Calculated properties

crystal	space group	case	theory	remark	result
Br4CsFr3I4	Amm2	-	DFT-r2SCAN	-	minimum optical phonon frequency ω_min at the Γ point (imaginary modes negative) 11.87 cm-1
AgS3ScSn	Cmc21	-	DFT-PBEsol	-	ε(0) 27.2
InN3ScY	Imm2	-	r2SCAN+rVV10	doubtful	harmonic average of the effective mass of holes over crystal directions 0.625 m₀
L12 Pd3Pt	-	-3% biaxial strain in the (001) plane	DFT-PBEsol	doubtful	mean Fermi velocity ⟨vF⟩ 2.665 10⁵ m/s